cubic Laves phase LaRu2; HSEsol; spin magnetic moment of La: 0.06 μB; spin magnetic moment of Ru: 1.02 μB
dhcp La (P63/mmc); vdW-DF-cx; spin magnetic moment of La: 0.00 μB